Simulation summary

SOGGA gives orthorhombic Ge$_{2}$HfRu$_{4}$Si$_{2}$Zr$_{2}$ (Immm) an energy of formation of -0.80 eV per atom.

DFT (PBEsol) predicts that γ-bismuth pyrostannate (-2% uniaxial strain parallel to [110]) has an onset of strong absorption (10 per μm) of 3.491 eV, a reflectance at 589 nm of 20.35 %, a refractive index at 589 nm of 2.643, an extinction coefficient at 589 nm of 0.000, a refractive index at 193 nm of 1.765 and an extinction coefficient at 193 nm of 1.897.

DFT (r2SCAN) predicts that tetragonal Ag$_{7}$Cu (P4/mmm) has a volume of 16.6 Å³ per atom.

rev-vdW-DF2 gives orthorhombic ClHoS (Pmmn) (8 GPa) a longest distance from S to its first shell of neighbours of 2.668 Å and a change in volume of -15.88 %.

PET-MAD-S 1.6 (machine-learned potential) gives hexagonal AsHInNa (P6$_{3}$mc) a volume of 21.4 Å³ per atom.

r²SCAN+rVV10 predicts that orthorhombic Ge$_{2}$Se$_{3}$Sn$_{2}$Te (Amm2) has an energy of formation of -0.21 eV per atom.

PET-MAD-S 1.6 (machine-learned potential) gives orthorhombic F$_{4}$HgSr (Cmcm) a volume of 18.1 Å³ per atom.

MACE-MPA-0 (machine-learned potential) predicts that AgCuInTe3 (Cm) has an energy of formation of -0.22 eV per atom.

OFR2 predicts that Sn3P4 (P-43m) has an energy of formation of 0.03 eV per atom.

HSEsol gives monoclinic HfNbPt$_{2}$S$_{8}$ (C2/m) a density of states within about 0.4 eV of the Fermi level of 0.183 states/eV per atom.

evGW0@PBEsol gives rhombohedral AuCu$_{3}$S$_{2}$ (R32) (+3% uniaxial strain parallel to [0001]) (remark: doubtful: the step to a band edge, which was taken from another method's bands, may not hold here) a computed band gap of 1.65 eV.

rigid-ion Morse (force field) gives ZrTi3O8 (Pm) (-2.4% uniaxial strain along [010]) a volume of 11.9 Å³ per atom.

DFT (r2SCAN) gives hexagonal Ag$_{3}$Rh$_{2}$Sc$_{3}$ (P$\bar{6}$2m) a volume of 18.2 Å³ per atom.

DFT (LDA) predicts that tetragonal CGePb (I$\bar{4}$m2) (remark: doubtful: it includes the strain energy of another functional's geometry) has an energy of formation of 0.99 eV per atom.

HSE03 predicts that tetragonal Br$_{2}$Cl$_{4}$TeTl$_{2}$ (I4/mmm) has a computed band gap of 2.75 eV.

SevenNet-0 (machine-learned potential) gives tetragonal Cs$_{5}$CuO$_{2}$Te (P4/mmm) a lowest optical phonon at the zone centre (negative if imaginary) of 28.58 cm⁻¹.

SG4 gives orthorhombic GaNiW (Cmmm) (remark: doubtful: the average over energy may be far from the value at the Fermi level itself, and can even change the other way) a density of states within about 0.2 eV of the Fermi level of 0.611 states/eV per atom.

rev-vdW-DF2 gives trigonal SeTeZr (P3m1) ((0001) in-plane biaxial strain of -2.4%) a computed band gap of 0.00 eV.

DFT (r2SCAN) predicts that monoclinic La$_{2}$NaS$_{4}$Tl (P2/m) has a hole mass (harmonic mean over directions) of 0.416 m_e.

rVV10 gives triclinic C$_{6}$H$_{2}$Ga$_{2}$Cl$_{2}$O$_{4}$ (P$\bar{1}$) (+0.8% uniaxial strain parallel to [100]) a computed band gap of 0.84 eV.

MVS predicts that tetragonal AuCrFe$_{2}$N (P4/mmm) has a net moment of 1.61 μB per atom.

PBEsol+D3(BJ) predicts that trigonal AsITe (P3m1) has an elastic constant C13 of 22.58 GPa, an elastic constant C33 of 54.87 GPa, an elastic constant C44 of 25.38 GPa and a Poisson's ratio (Hill average) of 0.242.

hybrid DFT (HSE06) gives tetragonal Al$_{4}$GeRhSc (P4/mmm) a density of states within about 0.2 eV of the Fermi level of 0.256 states/eV per atom, a shear modulus (Hill average) of 52.54 GPa, a Young's modulus (Hill average) of 135.5 GPa, an elastic constant C11 of 207.9 GPa, an elastic constant C12 of 46.50 GPa and an elastic constant C13 of 63.47 GPa.

DFT (PBEsol) predicts that monoclinic La$_{2}$LiO$_{6}$Ta (P2$_{1}$/c) has a static permittivity of 30.7.

MACE-MPA-0 (machine-learned potential) predicts that orthorhombic Co$_{2}$Ni$_{4}$PdPt (Pmm2) (remark: without LO-TO splitting) has a top optical phonon of 243 cm⁻¹.

BEEF-vdW predicts that cubic AuCdSb (P2$_{1}$3) has a volume of 26.5 Å³ per atom.

DFT (PBEsol) predicts that monoclinic In$_{2}$OS$_{5}$Si$_{2}$ (Cm) has a bulk modulus of 64 GPa.

vdW-DF3-opt1 predicts that cubic AsSb (Fm$\bar{3}$m) (remark: doubtful: it includes the strain energy of another functional's geometry) has an energy of formation of 0.05 eV per atom.

rev-vdW-DF2 predicts that cubic CS$_{2}$ (carbon disulphide) (Pa$\bar{3}$) has a volume of 26.0 Å³ per atom.

hybrid DFT (HSE06) gives orthorhombic IrC$_{4}$N$_{2}$H$_{4}$Br$_{2}$ (Cmmm) (remark: doubtful: a missing or small moment may come from starting with too little spin, or none) a computed band gap of 0.00 eV.

Stillinger-Weber (force field) predicts that Hg3STe2 (Imm2) has a volume of 30.5 Å³ per atom.

MACE-MPA-0 (machine-learned potential) predicts that monoclinic AgAl$_{2}$Cu$_{4}$Ni$_{5}$ (Cm) has a bulk modulus of 151 GPa.